First-principles data

With GGA-PBEsol, we obtain for a neutral vacant copper site (Va<sub>Cu</sub>) (next to 4 As, 2 Cu and 8 Pd) in tetragonal AsCu<sub>3</sub>Pd<sub>4</sub> (I4/mmm) (simulation box of 32 atoms) a DOS within ~0.4 eV of E<sub>F</sub> of 0.420 states/eV per atom. With r2SCAN meta-GGA, we obtain for Sc substituting for Zr (3-fold site) in Zr3AlC2 MAX phase (P63/mmc) (4.17% Sc) a DOS within ~0.4 eV of E<sub>F</sub> of 0.282 states/eV per atom. Calculations on a neutral vacant silver site (Va<sub>Ag</sub>) (site 3 of 6) in tetragonal Ag<sub>15</sub>BiIn<sub>4</sub> (P4/mmm) (simulation box of 40 atoms) with DFT-LDA yield a DOS within ~0.4 eV of E<sub>F</sub> of 0.320 states/eV per atom. Calculations on tetragonal Ge<sub>2</sub>RhSiSr (I4mm) with r2SCAN meta-GGA yield a DOS within ~0.4 eV of E<sub>F</sub> of 0.351 states/eV per atom. Calculations on oxygen replacing nitrogen (O<sub>N</sub>) (site 6 of 6) in rhombohedral CHfN<sub>6</sub>Ti<sub>6</sub> (R3m) (4.17% O substitution) with GGA-PBEsol yield a DOS within ~0.4 eV of E<sub>F</sub> of 0.376 states/eV per atom. Calculations on lutetium replacing yttrium (Lu<sub>Y</sub>) in tetragonal Cu<sub>2</sub>O<sub>4</sub>Y (I4<sub>1</sub>/a) (1 of 4 replaced) with HLE17 yield a DOS within ~0.4 eV of E<sub>F</sub> of 0.261 states/eV per atom, a spin polarization around the Fermi energy of 70.21 %, a total magnetic moment per cell of 3.997 μ_B and a maximum site-projected spin moment of 0.275 μ_B. Calculations on ruthenium replacing indium (Ru<sub>In</sub>) in cubic InPd<sub>3</sub> (Pm-3m) (1 of 8 replaced) with MS1 (remark: doubtful: the run may have ended in a false, metastable or unconverged electronic or spin state) yield a DOS within ~0.4 eV of E<sub>F</sub> of 0.777 states/eV per atom, a total magnetic moment per cell of 0.002 μ_B and a maximum site-projected spin moment of 0.001 μ_B. With SOGGA, we obtain for a nanosheet of Ga<sub>2</sub>S<sub>2</sub>Te a DOS within ~0.4 eV of E<sub>F</sub> of 0.268 states/eV per atom. With DFT-LDA, we obtain for Rb2IrClBr5 (I4mm) a DOS within ~0.4 eV of E<sub>F</sub> of 0.824 states/eV per atom. Calculations on a neutral platinum-on-hafnium antisite defect (Pt<sub>Hf</sub>) in cubic HfNiPtZn (F-43m) (simulation box of 32 atoms) with HSE06 hybrid DFT yield a DOS within ~0.4 eV of E<sub>F</sub> of 0.431 states/eV per atom. With r2SCAN+SOC, we obtain for tetragonal GePd<sub>2</sub> (I4/mmm) a DOS within ~0.4 eV of E<sub>F</sub> of 0.347 states/eV per atom. Calculations on germanium replacing indium (Ge<sub>In</sub>) (site 2 of 3) in orthorhombic In<sub>4</sub>La<sub>2</sub>MgZn<sub>3</sub> (C222) (1 of 12 replaced) with r2SCAN+rVV10+SOC yield a DOS within ~0.4 eV of E<sub>F</sub> of 0.314 states/eV per atom. Calculations on As substituting for Sb in Zr6PtSb2 (P31m) (1 in 12) with HSE12 yield a DOS within ~0.4 eV of E<sub>F</sub> of 0.432 states/eV per atom. Calculations on monoclinic As<sub>3</sub>Nb<sub>4</sub>P<sub>3</sub>Ta<sub>2</sub> (Cm) with GGA-PBEsol yield a DOS within ~0.4 eV of E<sub>F</sub> of 0.248 states/eV per atom. With HISS, we obtain for a neutral nickel-on-silver antisite defect (Ni<sub>Ag</sub>) in tetragonal AgAl<sub>2</sub>Ni (P4/mmm) (simulation box of 32 atoms) a DOS within ~0.4 eV of E<sub>F</sub> of 0.211 states/eV per atom. With r2SCAN meta-GGA, we obtain for tetragonal CHfNTi (P4mm) a DOS within ~0.4 eV of E<sub>F</sub> of 0.277 states/eV per atom. Calculations on tantalum replacing neptunium (Ta<sub>Np</sub>) in fcc H<sub>2</sub>Np (1 of 16 replaced) with DFT-LDA (remark: not the ground state) yield a DOS within ~0.4 eV of E<sub>F</sub> of 1.577 states/eV per atom, a spin polarization around the Fermi energy of 78.57 %, a total magnetic moment per cell of 56.12 μ_B and a maximum site-projected spin moment of 2.817 μ_B. With GGA-PBEsol, we obtain for orthorhombic Ga<sub>2</sub>GePd<sub>8</sub> (Immm) a DOS within ~0.4 eV of E<sub>F</sub> of 0.444 states/eV per atom. Calculations on a neutral Ni vacancy (next to 3 Au, 3 Bi, 2 In and 6 Ni) in Ni3AuInBi (P3m1) (36-atom cell) with r2SCAN meta-GGA yield a DOS within ~0.4 eV of E<sub>F</sub> of 0.548 states/eV per atom. With r2SCAN+SOC, we obtain for trigonal AgAuCuMg<sub>3</sub>Y<sub>3</sub> (P3) a DOS within ~0.4 eV of E<sub>F</sub> of 0.738 states/eV per atom. With r2SCAN+SOC, we obtain for niobium replacing tantalum (Nb<sub>Ta</sub>) in hexagonal Ni<sub>3</sub>Ta (P6<sub>3</sub>/mmc) (1 of 6 replaced) a DOS within ~0.4 eV of E<sub>F</sub> of 0.509 states/eV per atom. With rev-vdW-DF2, we obtain for A15 SnTa<sub>3</sub> a DOS within ~0.4 eV of E<sub>F</sub> of 1.002 states/eV per atom. With DFT-LDA, we obtain for ruthenium replacing germanium (Ru<sub>Ge</sub>) in L12 GeNi<sub>3</sub> (Pm-3m) (1 of 8 replaced) a DOS within ~0.4 eV of E<sub>F</sub> of 0.908 states/eV per atom, a spin polarization around the Fermi energy of -1.98 %, a total magnetic moment per cell of 1.717 μ_B and a maximum site-projected spin moment of 0.639 μ_B. With HSE06 hybrid DFT, we obtain for silicon replacing aluminum (Si<sub>Al</sub>) (site 3 of 4) in triclinic Al<sub>9</sub>TaTi<sub>2</sub> (P-1) (1 of 18 replaced) a DOS within ~0.4 eV of E<sub>F</sub> of 0.240 states/eV per atom.